First-principles data

## SbP3O9 (C2221)
r²SCAN results
V_zz at the Sb nucleus: -22.5 ×10²¹ V/m²
(V_xx − V_yy)/V_zz at the Sb site: 0.17
abs(C_Q) for Sb: 295 MHz
position of the highest-frequency peak in the antimony NQR spectrum: 88.1 MHz

## Sr2H3B5O11 (C2)
r2SCAN + SOC results
energy separation of the spin-split valence bands: 6 meV
spin splitting Δ_CB: 0.00 meV

## RhCeAsN (P4/nmm)
r²SCAN results
imaginary part of the interband dielectric function at 0.5 eV: 18
imaginary part of the interband dielectric function at 0.75 eV: 16
imaginary part of the interband dielectric function at 1 eV: 13
imaginary part of the interband dielectric function at 1.25 eV: 17
imaginary part of the interband dielectric function at 1.5 eV: 18
imaginary part of the interband dielectric function at 2 eV: 18

## PdZn2In (P63/mmc)
r²SCAN results
nearest-neighbour Pd–Zn distance: 2.57 Å
nearest-neighbour Pd–In distance: 2.60 Å

## Ta2SrF11 (Ibam)
r²SCAN results
d ln μ/d ln V of the magnetic moment μ: 0.02
hydrostatic bulk modulus: 57.6 GPa

## HgHfF6 (R-3)
r²SCAN results
n-type DOS effective mass: 0.77 m₀
effective conduction band density of states (300 K): 1.7e+19 per cm³
energy offset of the second conduction band from the first: 3.46 eV
m_h: 2.3 m₀
hole DOS mass m_dh: 7.5 m₀
N_V (300 K): 5.2e+20 per cm³

## Zn2IrRh3 (P4/mmm)
r²SCAN results
modulus of rigidity (G): 89.3 GPa
modulus of elasticity: 236 GPa
Poisson's ratio σ: 0.32
crystallographic density D_x: 12.9 g/cm³
hydrostatic bulk modulus: 220 GPa
elastic anisotropy index Aᵁ: 3.0

## Ti2ZrTe (Cmcm)
r²SCAN results
mean imaginary part of the interband dielectric function from 800 to 2500 nm: 43

## Ag2PdF (P4/mmm)
r²SCAN results
volume: 15 A^3/atom

## MoTa2O6 (P-31m)
r2SCAN+U results
effective mass of electrons in the (001) plane: 1.3 m₀
conduction-band effective mass along c: 1.7 m₀

## C16H12BrClO2S (P-1)
r2SCAN+rVV10 results
volume: 11 A^3/atom

## SnPtBa2 (P21/m)
r²SCAN results
ρλ product along the least favorable axis: 886 ×10⁻¹⁶ Ω m²